Compound; Case; Method; Remark; Result
amorphous Si3N4 with 4.3 NH2 and 4.3 NH per nm²; band of the N-H stretch of NH bonded to two Si (one mode per cell) at the reacting site before the step N-H* + Hf(NMe2)4 → N-Hf(NMe2)3* + HNMe2, 1.2 nm² cell; r²SCAN+rVV10; one small patch, and a learned potential made the glass; "mean length of the stretching bonds 1.011 Å; Cartesian force constant between the bond's two atoms (along the bond) 42.1 eV/Å²"
hydroxylated monoclinic HfO2(-111) with terminal and bridging OH densities of 2.3 and 2.3 nm⁻² respectively; "band of the antisymmetric Si-C stretch of CH3 bonded to Si (mixed with the rock of CH3 bonded to Si; 2 modes per cell) at the reacting site after the step O-H* + SiMe3Cl → O-SiMe3* + HCl, cell area 1.3 nm²"; GGA-PBEsol; the product may have lower forms; mean length of the stretching bonds 1.874 Å
amorphous InGaZnO4 with a surface OH density of 6.9 nm⁻²; "band of the W-O stretch of O bonded to Ga and W (mixed with the Ga-O stretch of O bonded to Ga and W; one mode per cell) at the reacting site after the step O-WF5* + H2O → O-WF4(OH)* + HF (earlier: WF6 binds at O-H and loses F as HF), cell area 1.2 nm²"; r²SCAN+rVV10; "one small patch, and a learned potential made the glass; the product may have lower forms"; "mean length of the stretching bonds 1.801 Å; Cartesian force constant between the bond's two atoms (along the bond) 28.7 eV/Å²; share of the named motion in the band 73 %"
α-cristobalite SiO2(101) with 4.9 single silanols per nm²; band of the Si-O stretch of O bonded to Si and Zr (one mode per cell) at the reacting site before the step Zr-O-H* + Hf(NMe2)4 → Zr-O-Hf(NMe2)3* + HNMe2 (earlier: ZrCl4 binds at O-H and loses Cl as HCl, then H2O replaces the grafted group's Cl with OH, releasing HCl (three times)), 1.6 nm² cell; rev-vdW-DF2; -; mean length of the stretching bonds 1.622 Å
pristine Rh(111) slab; "band of the C-C stretch of CH bonded to two C and Ru (the lower in wavenumber of 2 such; one mode per cell) at the reacting site after the step RuCp2 → Ru(C5H5)* + C5H5*, cell area 1.0 nm²"; rev-vdW-DF2; the product may have lower forms; mean length of the stretching bonds 1.432 Å
pristine Ir(111) slab; band of the Ta-Cl stretch of Cl bonded to Ta (one mode per cell) at the reacting site after the step TaCl5 → TaCl4* + Cl*, cell area 1.0 nm²; rev-vdW-DF2; the product may have lower forms; mean length of the stretching bonds 2.301 Å
Si(100)-(2×1) with the dangling bond of each dimer atom saturated by H; "band of the C-H stretch of CH2 bonded to C and N (the 4th highest in wavenumber of 4 such; one mode per cell) at the reacting site after the step Si-H* + Hf(NEt2)4 → Si-Hf(NEt2)3* + HNEt2, cell area 1.2 nm²"; GGA-PBEsol; the product may have lower forms; mean length of the stretching bonds 1.128 Å
zincblende ZnS(110) surface with one H2S adsorbed per surface Zn atom and 1/3 of the molecules dissociated to SH + H; "band of the S-H stretch of weakly hydrogen-bonded SH2 bonded to Zn (the highest in wavenumber of 3 such; one mode per cell) at the reacting site before the step S-H* + SiMe3(NMe2) → S-SiMe3* + HNMe2, cell area 1.2 nm²"; GGA-PBEsol; -; mean length of the stretching bonds 1.388 Å
bare Mo(110); "band of the C-H stretch of CH2 bonded to two Mo and O (the higher in wavenumber of 2 such; one mode per cell) at the reacting site after the step OMe* → H2C=O* + H* (earlier: OMe is adsorbed alone), 1.1 nm² cell"; r²SCAN+rVV10; the product may have lower forms; "mean length of the stretching bonds 1.097 Å; Cartesian force constant between the bond's two atoms (along the bond) 29.3 eV/Å²"
Si0.5Ge0.5(100)-(2×1), with one H on each dimer atom; band of the Si-H stretch of SiH bonded to three Ge (one mode per cell) at the reacting site before the step Si-H* + Hf(NEtMe)4 → Si-Hf(NEtMe)3* + HNEtMe, 1.2 nm² cell; r²SCAN+rVV10; one random arrangement of the alloy; "mean length of the stretching bonds 1.492 Å; Cartesian force constant between the bond's two atoms (along the bond) 16.3 eV/Å²"
pristine rutile SnO2(110) surface; band of the Sn-Cl stretch of Cl bonded to Sn (one mode per cell) at the reacting site after the step HfCl4 → HfCl3* + Cl*, cell area 1.3 nm²; GGA-PBEsol; the product may have lower forms; mean length of the stretching bonds 2.354 Å
pristine MgO(100); band of the antisymmetric N-C stretch of CH3 bonded to N (one mode per cell) at the reacting site after the step SiMe3(NMe2) → SiMe3* + NMe2*, cell area 1.4 nm²; rev-vdW-DF2; the product may have lower forms; mean length of the stretching bonds 1.441 Å